Computed values

Tb3WB7 (Cmcm) / r2SCAN meta-GGA / modulus of rigidity (G) 153 GPa / Young's modulus E 356 GPa / negative ratio of transverse to axial strain 0.17 / crystal density 9.22 g cm⁻³ / bulk modulus −V(∂P/∂V) 177 GPa / universal anisotropy index (5G_V/GR + KV/KR − 6) 0.13
Li₃LaSb₂ (P-3m1) / HSE06 hybrid DFT / theoretical bandgap energy 0.44 eV
MnCuAl2 (P4/mmm) / r2SCAN meta-GGA / manganese 3d occupation number per atom 5.9 / EF-referenced center of mass of the occupied Mn 3d partial DOS -2.46 eV / copper 3d occupation number per atom 9.7 / EF-referenced center of mass of the occupied Cu 3d partial DOS -4.23 eV / aluminum 3p occupation number per atom 2.5 / EF-referenced center of mass of the occupied Al 3p partial DOS -4.26 eV
La₂PdAgZn₄ (Amm2) / r2SCAN meta-GGA / reflectance at 450 nm 53 % / reflectance at 550 nm 60 % / reflectance at 633 nm 56 % / reflectance at 650 nm 57 %
Ti4Ir5Cu (P4/mmm) / r2SCAN meta-GGA / density of states at the Fermi level with spin-orbit coupling 0.67 per eV per atom / cohesive energy with SOC 6.22 eV per atom
Co₂IrSi (F-43m) / r2SCAN meta-GGA / magnetic moment 0.81 μB/atom
La4PdTe3 (Cmmm) / r²SCAN+rVV10 / La-5d N(EF) per eV per La atom 0.95 / La-4f N(EF) per eV per La atom 0.11 / Pd-4d N(EF) per eV per Pd atom 0.081 / Te-5s N(EF) per eV per Te atom 0.005 / Te-5p N(EF) per eV per Te atom 0.074
NiRhPt₂ (P4/mmm) / r2SCAN meta-GGA / Re(ε) at 633 nm -23 / imaginary part of the dielectric constant at a wavelength of 633 nm 26
K₄Sm₃TbTe₈ (R-3m) / r²SCAN+rVV10 shifted to the HSE06 gap / ordinary index no at 589 nm (E ⊥ c) 2.97 / refractive index nc at 589 nm 2.62
ScCu₆Zn₆ (Immm) / r2SCAN meta-GGA / Sc-3d N(EF) per eV per Sc atom 1.57 / Cu-3d N(EF) per eV per Cu atom 0.10 / Zn-3d N(EF) per eV per Zn atom 0.008
Ca₆Mg₅Ga (Immm) / r2SCAN meta-GGA / ε2 at 3 eV excluding the intraband (Drude) term 5.6 / ε2 at 5 eV excluding the intraband (Drude) term 2.0
α-Zr₅Si₄ / r2SCAN meta-GGA / C11 267 GPa / C12 81.5 GPa / C13 80.4 GPa / C33 243 GPa / C44 83.3 GPa / C66 100 GPa
CaPdSn₂ (Cmcm) / r2SCAN meta-GGA / free-carrier plasma frequency 4.66 eV / √⟨v_F²⟩ 7.78 ×10⁵ m/s / λ × ρ0 18.5 ×10⁻¹⁶ Ω m² / plasma frequency along the direction where it is lowest 4.49 eV / maximum Drude plasma frequency 4.85 eV / ρ0λ along the best axis 16.4 ×10⁻¹⁶ Ω m²
AlAsTe (P213) / r2SCAN meta-GGA / aluminum 3p occupation number per atom 1.9 / arsenic 4s occupation number per atom 1.6 / arsenic 4s band centre (filled states only, valence band top at zero) -10.91 eV / arsenic 4p occupation number per atom 3.6 / arsenic 4p band centre (filled states only, valence band top at zero) -3.21 eV / tellurium 5s occupation number per atom 1.7
Hf3Mo3As2P (P-62m) / r2SCAN meta-GGA (remark: metallic, and in good metals electrons carry most of the heat) / Pugh's ratio B/G 1.74 / longitudinal wave speed cL 5.60 km s⁻¹ / transverse sound velocity 3.19 km s⁻¹ / mean sound speed 3.55 km s⁻¹ / Debye temperature θD 416 K / κL,min 1.0 W m-1 K-1
RbGdTe₄ (P4/nbm) / r²SCAN+rVV10 / Vzz at the Rb nucleus -1.73 ×10²¹ V/m² / η of the EFG at Rb 0.01 / magnitude of CQ(Rb) 5.57 MHz / highest-frequency Rb NQR line 2.79 MHz / Vzz at the Gd nucleus 3.53 ×10²¹ V/m² / η of the EFG at Gd 0.01
zinc sulfide (P3m1) / r2SCAN meta-GGA / electron band mass 0.21 mₑ; vs experimental value: ZnS (hexagonal (C6v)): electron mass 0.28 m_e (single crystal)
ordered TiI₁.₅Br₁.₅ (P-62m) / r²SCAN+U+rVV10 / E_above_hull 26 meV atom⁻¹ / crystal density 4.40 g cm⁻³ / E_form (SOC) -1.148 eV per atom
Fr2KMn2F7 (I4/mmm) / r²SCAN+U shifted to the HSE06 gap / static index of refraction (electronic only) 1.56 / ε_inf 2.45 / n(589 nm) 1.58 / optical anisotropy Δn in the long-wavelength limit 0.001 / birefringence Δn at 589 nm 0.001 / Abbe value 70
Ag₅Zn₂Al₂ (P-1) / r2SCAN meta-GGA / Ag-4d N(EF) per eV per Ag atom 0.041 / Zn-3d N(EF) per eV per Zn atom 0.006 / Al-3p N(EF) per eV per Al atom 0.38
Ti₃PtC (Imma) / r2SCAN meta-GGA / formation energy per atom -0.94 eV per atom
Ag₃CuS₂ (I4₁/amd) / r²SCAN shifted to the HSE06 gap / static index of refraction (electronic only) 3.01 / ε_inf 9.07 / n(589 nm) 3.53 / optical anisotropy Δn in the long-wavelength limit 0.016 / birefringence Δn at 589 nm 0.003 / direct absorption onset at α = 1 μm⁻¹ 1.55 eV
ScFe₂BC (Cmcm) / r2SCAN meta-GGA / C44 82.5 GPa / C55 153 GPa / C66 102 GPa
HfZr₆In₅ (P2/m) / r2SCAN meta-GGA / C44 43.7 GPa / C55 25.7 GPa / C66 61.4 GPa / C15 -24.6 GPa / C25 10.7 GPa / C35 8.8 GPa
CaYBi (I4/mmm) / r²SCAN+rVV10 / ħω_p (intraband, unscreened) 2.68 eV / minimum unscreened plasma energy over polarizations 1.03 eV / lowest plasmon frequency 12.47 eV / solar absorptance αs (opaque) 64 % / daylight transmittance of a 10 nm film 41 % / spectral width of the hyperbolic regime 0.39 eV
CaYAl3O7 (P21) / r2SCAN meta-GGA / yttrium 4d occupation number per atom 1.1 / yttrium 4d band centre (filled states only, valence band top at zero) -2.15 eV / aluminum 3p occupation number per atom 0.7 / aluminum 3p band centre (filled states only, valence band top at zero) -2.92 eV / oxygen 2p occupation number per atom 5.2 / oxygen 2p band centre (filled states only, valence band top at zero) -1.84 eV
La₃CoGe₃ (C2/m) / r2SCAN meta-GGA / Vzz at the Co nucleus -4.99 ×10²¹ V/m² / η of the EFG at Co 0.40 / magnitude of CQ(Co) 50.7 MHz / highest-frequency Co NQR line 10.7 MHz
Li₂GeBr₄ (Fdd2) / r²SCAN+rVV10 / formation energy per atom -1.21 eV per atom
CeCuSi (P6₃/mmc) / r2SCAN meta-GGA / shortest Cu–Si distance 2.41 Å / shortest Ce–Cu distance 3.16 Å
TiFe₅ (Cmmm) / r2SCAN meta-GGA / ⟨q_Bader⟩(Ti) 1.23 e / ⟨q_Bader⟩(Fe) -0.25 e
Cu₂P₃O₁₀ (P2₁/m) / r2SCAN meta-GGA / Cu magnetic moment 0.92 μ_B
Sc₂MgAl (P4/mmm) / r2SCAN meta-GGA / maximum ρλ over the transport axes 19.9 ×10⁻¹⁶ Ω m²